Calculated properties

At the HSE06 hybrid DFT level, lithium thiogallate (Pmn2$_1$) (remark: doubtful: it includes the strain energy of another functional's geometry) shows a ΔE relative to the I$\bar{4}$2d configuration of 102.2 meV atom⁻¹. At the LDA (VWN) level, CrNi2Al (Fm-3m) shows a total magnetic moment per atom of 0.8 Bohr magnetons per atom. At the r2SCAN meta-GGA level, lanthanum nickel oxide (La$_2$NiO$_4$) (I4/mmm) (+3% [001] uniaxial strain) (remark: not the ground state) shows an a of 3.848 Å, a cell length c of 12.86 Å, a calculated density of 6.985 g/cm3, a mean nearest-neighbor separation of 2.160 Å, a shortest Ni–neighbor distance in the first coordination shell of 1.924 Å and a longest Ni bond length in the first coordination shell of 1.924 Å. Experimentally, unstrained La2NiO4 (Fmmm) has a density of 7.02 g/cm³ (powder, 298 K, from literature cell parameters, X-ray density). Experimentally, unstrained La2NiO4 (K2MgF4 type, I4/mmm) has a = 3.855, c = 12.652 Å. At the DFT (PBEsol) level, intermetallic Nb$_5$Cr$_2$ (R$\bar{3}$m) shows a density of states within about 0.2 eV of the Fermi energy of 1.062 states/eV per atom.